Calculations on ordered HgTe0.75S0.25 (R3m, #160) with r2SCAN+rVV10 yield a solar absorptance of an opaque sample of 66 %, a fraction of daylight transmitted by a 10-nm-thick film of 39 %, a spectral width of the hyperbolic regime of 0.00 eV and an average imaginary part of the interband relative permittivity (800–2500 nm) of 4.4.

Calculations on La6Ge3N2 (I4/mmm, #139) with r2SCAN meta-GGA yield a solar absorptance of an opaque sample of 59 %, a fraction of daylight transmitted by a 10-nm-thick film of 35 %, a spectral width of the hyperbolic regime of 0.00 eV and an average imaginary part of the interband relative permittivity (800–2500 nm) of 15.

With r2SCAN+rVV10, we obtain for Ba2SrSb2 (P4/mbm) a solar absorptance of an opaque sample of 67 %, a fraction of daylight transmitted by a 10-nm-thick film of 42 %, a spectral width of the hyperbolic regime of 0.00 eV and an average imaginary part of the interband relative permittivity (800–2500 nm) of 5.2.

Calculations on Y4Si3 (I-43d) with r2SCAN meta-GGA yield a solar absorptance of an opaque sample of 50 %, a fraction of daylight transmitted by a 10-nm-thick film of 32 % and an average imaginary part of the interband relative permittivity (800–2500 nm) of 27.